Formula, Case, Theory, Remark, Result
OH-terminated amorphous SiO2 (4.1 OH nm⁻²), "MoOCl4 adsorbed on a full inhibitor layer of bis(dimethylamino)dimethylsilane (bound by SiMe2(NMe2)2 + H* → SiC4H12N* + C2H7N; 2.1 per nm²), 1.45 nm² cell, gas at 10 Pa", transition-state theory on optB88-vdW//r²SCAN+rVV10, "not checked against measurements; one patch of a glass that a learned potential made; the adsorbed precursor is ionized, so this holds only at about one per cell; the slab has a lower form; with estimated vibrations", "lg θ_eq for molecular adsorption at 400 °C, with no reactions considered -5.6"
bare W(110), "tetrakis(dimethylamido)hafnium adsorbed on a full inhibitor layer of butyl(dimethylamino)dimethylsilane (bound by SiMe2(nBu)(NMe2) → SiC8H20N* + ½ H2; 2.0 per nm²), less one molecule per cell,, 1.48 nm² cell, gas at 10 Pa", transition-state theory on r²SCAN+rVV10, not checked against measurements; with estimated vibrations, "lg θ_eq for molecular adsorption at 250 °C, with no reactions considered -7.7"
OH-terminated amorphous Al2O3 (7.2 OH nm⁻²), "MoO2Br2 adsorbed on a full inhibitor layer of (dimethylamino)trimethylsilane (bound by SiMe3(NMe2) + H* → SiC3H9* + C2H7N; 2.7 per nm²), less one molecule per cell,, 1.11 nm² cell, gas at 10 Pa", transition-state theory on rev-vdW-DF2//r²SCAN+rVV10, not checked against measurements; one patch of a glass that a learned potential made; the slab has a lower form; with estimated vibrations, "lg θ_eq for molecular adsorption at 400 °C, with no reactions considered -4.2"
non-crystalline Si3N4 with 4.3 surface NH2 and 4.3 surface NH per square nanometer, "tetrakis(dimethylamido)molybdenum adsorbed on a full inhibitor layer of acetylacetone (enol) (bound by Hacac + NH2* → C5H7O2* + NH3; 3.4 per nm²), 1.16 nm² cell, gas at 10 Pa", transition-state theory on HSE06-D3(BJ)//r²SCAN+rVV10, not checked against measurements; one patch of a glass that a learned potential made; the slab has a lower form; with estimated vibrations, "lg θ_eq for molecular adsorption at 250 °C, with no reactions considered -10.7"
clean (0001) surface of ruthenium, "tetrakis(dimethylamido)hafnium adsorbed on a full inhibitor layer of 2,2,6,6-tetramethyl-3,5-heptanedione (enol) (bound by Hthd → C11H19O2* + ½ H2; 1.9 per nm²), less one molecule per cell,, 1.57 nm² cell, gas at 10 Pa", transition-state theory on optB88-vdW//r²SCAN+rVV10, not checked against measurements; with estimated vibrations, "lg θ_eq for molecular adsorption at 250 °C, with no reactions considered -5.3"
clean (100) surface of TiN, "octylphosphonic acid adsorbed, 1.78 nm² cell, gas at 10 Pa", transition-state theory on r²SCAN+rVV10, not checked against measurements; crowded by its periodic images; the adsorbed molecule has all but reacted, "lg θ_eq for molecular adsorption at 250 °C, with no reactions considered 0.0"
"Mo(110)-(2×1)-O (0.5 ML, threefold hollow sites)", "Mo(CO)6 adsorbed, 1.12 nm² cell, gas at 10 Pa", transition-state theory on rev-vdW-DF2//r²SCAN+rVV10, not checked against measurements, "lg θ_eq for molecular adsorption at 250 °C, with no reactions considered -10.0"
clean (111) surface of copper, "acetic acid adsorbed, 0.88 nm² cell, gas at 10 Pa", transition-state theory on r²SCAN+rVV10, -, "lg θ_eq for molecular adsorption at 250 °C, with no reactions considered -5.9"